Calculations on diffusive transport of carbon in the bulk of ruthenium with PBEsol (remark: the same calculation in r2SCAN missed its lab check) yield an E_a (diffusion, incl. any defect formation) of 1.58 eV.